{"formula": "a Ge vacancy near the interface of SiO2 on Si0.5Ge0.5(001) strained to Si", "case": "4.9 Å into the Si0.5Ge0.5 from interface 2, at a site bonded to 2 Ge + 2 Si", "xc": "HISS", "remark": "one site in one model; shallow levels aren't counted; a nearby site is lower; a lower state of another sort isn't counted; the defect moves or rebonds away from this site", "q(E_F = E_VBM), Si0.5Ge0.5 [e]": 1, "charge state with the lowest formation energy for E_F at the CBM of Si0.5Ge0.5 [e]": -2}